DFT results

compound & symmetry & system & theory & energy of substitution [eV] \\
\hline
Sc₈Si₃Te₄Se & R3̄m, no. 166 & Bi_Sc (next to 3 Si and 3 Te), 1/16 substitution & PET-OMat-S (machine-learned potential) & 2.66 \\